Ac₃AlO₆ (actinium aluminum oxide) in No. 36; r²SCAN; total magnetic moment per atom: 0.00 Bohr magnetons per atom
CuAl₂O₃(OH) in No. 8; r2SCAN+D4; formation energy per atom: -2.32 eV/atom
chalcopyrite AgAlS₂, V_{Ag} (q = 0) center; r2SCAN+rVV10; vacancy-induced Δμ_tot: 0.00 Bohr magnetons
Mg₆VMn₃Fe₅H₃₀ in No. 1; r²SCAN; modulus of elasticity in shear: 57 GPa; Young modulus: 137 GPa
(0001)-oriented Zr₂Ta₂SnC₃Sb surface in No. 156; r²SCAN; surface energy γ: 0.11 J m⁻²
KBaTi₄Si₈O₂₄ in No. 12; r²SCAN; formation energy per atom: -3.02 eV/atom
Ti₇In₂Ga₂B₈ (titanium indium gallium boride) in No. 31; r²SCAN; surface energy of the most stable facet and termination: 0.62 J m⁻²; electron work function for the energetically most favorable surface orientation and termination: 4.15 eV
ScInP₂ (scandium indium phosphide) in No. 156; r2SCAN+rVV10; bulk elastic modulus: 76 GPa
Ba₄Al₆O₁₂(O₂) in No. 42; DD-r2SCANH with spin-orbit coupling; excess of the smallest direct bandgap over the fundamental bandgap at the DD-r2SCANH level: 0.04 eV
(0001)-oriented Zr₁₅WO₉N₁₆ surface in No. 146; r²SCAN; surface energy γ: 1.31 J m⁻²
(0001)-oriented Mg₃SiTe surface in No. 186; r2SCAN+rVV10; surface energy γ: 0.11 J m⁻²
LiMg₃₁O₃₂ (lithium magnesium oxide) in No. 221; r²SCAN; theoretical density: 3.56 g cm⁻³; E_compound − E_competing phases: 15 meV atom⁻¹; cohesive energy (E_coh): 5.19 eV/atom; Fermi-level density of states: 0.22 per eV per atom
Al₇Cr₃Te₁₄ (aluminum chromium telluride) in No. 148; r2SCAN+rVV10; layer exfoliation energy: 15.0 meV Å⁻²
(101)-oriented ordered Mg₀.₈Cd₀.₂O surface in No. 12; r²SCAN; surface energy γ: 0.93 J m⁻²
CsAc₃Sb₂S₂ in No. 166; r2SCAN+rVV10; formation energy per atom: -1.82 eV/atom
intermetallic Mg₃In₄ in No. 148; r2SCAN+rVV10; formation energy per atom: -0.07 eV/atom
AlSbSe4 in I222; G0W0 with spin-orbit coupling; theoretical bandgap energy: 2.59 eV
KLiAgAsSe2S2 in C2; r2SCAN+rVV10; theoretical density: 3.90 g cm⁻³; E_compound − E_competing phases: 24 meV atom⁻¹; cohesive energy (E_coh): 3.23 eV/atom
Sc₇C₅ (scandium carbide) in No. 12; r2SCAN+rVV10; theoretical density: 3.68 g cm⁻³; E_compound − E_competing phases: 86 meV atom⁻¹; cohesive energy (E_coh): 6.24 eV/atom; Fermi-level density of states: 0.42 per eV per atom
Cs₃AuI₂ (cesium gold iodide) in No. 164; r2SCAN+rVV10; E_compound − E_competing phases: 20 meV atom⁻¹
Mg₁₁Zn₄VSe₁₆ (magnesium zinc vanadium selenide) in No. 139, (310) face; r²SCAN; surface energy γ: 0.48 J m⁻²
(60-61)-oriented Nb₂MoCN₂ surface in No. 187; r²SCAN; surface energy γ: 3.07 J m⁻²
(120)-oriented AgInGeS₄ surface in No. 33; r²SCAN (remark: perhaps lowered by a distortion); surface energy γ: 0.36 J m⁻²
RbSiF₅ in No. 5; HSE06; theoretical minimum vertical gap between the valence and conduction bands: 7.85 eV